monoclinic ZrO2 (#14), nitrogen-hydrogen pair (N_O–H_i), charge +1, spin 1/2, on the O site with 3 Zr at a mean 2.09 Å, about C1 symmetry, nucleus: Zr with 6 O at 2.10 to 2.22 Å, 1 N at 2.22 Å and 1 H at 2.38 Å, 2.22 Å from the atom with the most spin
functional: DD-PBE0 on HSE06 geometries
remark: this charge is never the stable one; the sign means little, as η is near 1
e²qQ/h (⁹¹Zr): 15.0 MHz